Calculated properties

According to r2SCAN meta-GGA, an ordered alloy with Nb on 1 of 16 Mo sites in Mo in Im3̄m (neutral Mo15Nb cell of symmetry Pm-3m) has a mean lattice constant a (of the host's cell) of 3.160 Å.